Calculated properties

When a surface Zn atom (bonded to 3 O, and to O of the adsorbate; 1.5 Å below the adsorbate-free surface's top heavy atom) beside intact adsorbed CO2 on InGaZnO₄ (amorphous, bare surface) (coverage = 0.86/nm2) is calculated with r²SCAN ΔSCF on r²SCAN+rVV10 geometries (remark: its lab check passed, but had no case like this; one small patch, and a learned potential made the glass; its calibration, in a metal, may not carry over; a bond of the surface opens), the core-level Zn 2p3/2 binding energy (from the vacuum level of the adsorbate-free surface, calibrated to one measured line) is 1027.47 eV.